Computed values

Crystal	Case	Method	Remark	Reactive chemisorption energy, gas-phase reference (negative = exothermic) [eV]
adsorbed SiH3(NiPr2) on a bare monoclinic HfO2 (-111) surface	coverage 0.76 per nm², reacted: split into SiC6H16N (on O) and H (on Hf), 1 Si-H bond opened	r²SCAN+rVV10	not checked against measurements; other products may be lower	-1.86
SiH3(NiPr2) on clean Cu(111)	coverage 1.14 per nm², reacted: split into SiC6H16N (on Cu) and H (on Cu), 1 Si-H bond opened	rev-vdW-DF2	the same calculation in r2SCAN+rVV10 missed its lab check; other products may be lower	-1.20
AlMe2Cl adsorbed on Ir(111), with a quarter layer of O in fcc hollows (2×2)	coverage 0.98 per nm², reacted: split into AlCH3Cl (on Ir and O) and CH3 (on O), 1 Al-C bond opened	r²SCAN+rVV10	not checked against measurements; counts from the monomer, though the vapour can be largely dimers; other products may be lower	-3.44
HI on Si(100)-(2×1) where every dimer carries one OH on one atom and one H on the other, the OH always on the same side of the row	coverage 0.85 per nm², reacted: split into I (on Si) and H (on Si), 1 I-H bond opened	rev-vdW-DF2//r²SCAN+rVV10	not checked against measurements; other products may be lower	-0.54
Hf(NMe2)4 adsorbed on Si0.5Ge0.5(100)-(2×1), with one Cl on each dimer atom	coverage 0.82 per nm², reacted: HfC8H24N4Cl (with Cl from the surface, on Si)	rev-vdW-DF2//r²SCAN+rVV10	not checked against measurements; one random arrangement of the alloy; other products may be lower	-0.91
HBr on a (2×1)-O overlayer at threefold hollows on Mo(110), θ_O = 1/2 ML	coverage 0.89 per nm², reacted: split into Br (on Mo) and H (on Mo), 1 Br-H bond opened	RPBE	not checked against measurements	-1.37
HCHO adsorbed on the α-cristobalite SiO2 (101) surface with 2.4 OSiMe3 nm⁻² and 2.4 OH nm⁻²	coverage 0.61 per nm², reacted: C2H5O (with CH3 from the surface, on Si)	rev-vdW-DF2//r²SCAN+rVV10	not checked against measurements; one of several forms of this termination; other products may be lower	-2.24
Zr(NMe2)4 adsorbed on amorphous Al2O3 with 7.2 OH per nm²	coverage 0.45 per nm², reacted: ZrC8H25N4 (with H from the surface, on O)	rev-vdW-DF2//r²SCAN+rVV10	not checked against measurements; one small patch, and a learned potential made the glass; the surface is metastable, as it has a lower form; other products may be lower	-2.46
HF on NH2/H-terminated AlN(10-10), one NH2 per top Al and one H per top N	coverage 1.08 per nm², reacted: split into F (unbound) and H (on N), 1 F-H bond opened	RPBE-D3//r²SCAN+rVV10	not checked against measurements	-1.02
MgCp2 adsorbed on bare amorphous InGaZnO4	coverage 0.86 per nm², reacted: split into MgC5H5 (on O and Zn) and C5H5 (on In), 5 Mg-C bonds opened	HSE06-D3//r²SCAN+rVV10	not checked against measurements; one small patch, and a learned potential made the glass; other products may be lower	-3.38
atomic Cl adsorbed on 4H-SiC(0001), with one H on each top Si atom	coverage 1.02 per nm², reacted: HCl (with H from the surface, unbound)	RPBE-D3//r²SCAN+rVV10	not checked against measurements; other products may be lower	-0.89
NF3 on bare CoSi2(111) terminated by a Si-Co-Si trilayer	coverage 0.91 per nm², reacted: split into N (on Co and Si) and 3 × F (on Si), 3 F-N bonds opened	vdW-DF2	not checked against measurements; other products may be lower	-10.51
adsorbed HCl on fluorinated bixbyite-phase In2O3(111) with an F density of 10.1 nm⁻²	coverage 0.56 per nm², reacted: split into Cl (on In) and H (on F), 1 Cl-H bond opened	rev-vdW-DF2//r²SCAN+rVV10	not checked against measurements; one of several forms of this termination; other products may be lower	-0.97
hexafluorobutadiene adsorbed on bare TiN(100)	coverage 0.86 per nm², reacted: split into C4F5 (on Ti) and F (on Ti), 1 C-F bond opened	vdW-DF2	the same calculation in r2SCAN+rVV10 missed its lab check; other products may be lower	-3.94
HCl on bare tetragonal rutile GeO2(110)	coverage 0.93 per nm², reacted: split into Cl (on Ge) and H (on O), 1 Cl-H bond opened	ωB97M-V//r²SCAN+rVV10	not checked against measurements; depends on the slab's thickness	-1.86
CH4 adsorbed on the clean β-Si3N4(0001) surface	coverage 0.67 per nm², reacted: split into CH3 (on Si) and H (on N), 1 C-H bond opened	ωB97M-V//r²SCAN+rVV10	not checked against measurements; the surface is metastable, as it has a lower form; other products may be lower	-1.92